{"compound": "Ba4SrSn5O15", "space_group": "P4/mmm", "method": "r2SCAN", "K0 [GPa]": 160}
{"compound": "TaO2Br (tantalum dioxybromide)", "space_group": "P4/mmm", "method": "r2SCAN", "εs": 33}
{"compound": "MgGaAlSiN4", "space_group": "I-4", "system": "temperature: 300", "method": "HSE06", "lattice part of the thermal conductivity parallel to c at 300 K (Boltzmann transport theory, HSE06 hybrid DFT) [W m-1 K-1]": 68.19}
{"compound": "Li2Sr3Ge3", "space_group": "Cmcm", "method": "r2SCAN+rVV10", "net spin moment [Bohr magnetons per atom]": 0.0}